Simulation summary

formula  space group  case  functional  remark  highest Γ-point phonon frequency [cm⁻¹]
CsCl-type LaCd  Pm-3m, cubic  at 1 GPa  DFT-PBEsol  without LO-TO splitting  108
Ge2 Ru1 W1  Fm-3m, cubic  -  DFT (r2SCAN)  without LO-TO splitting  206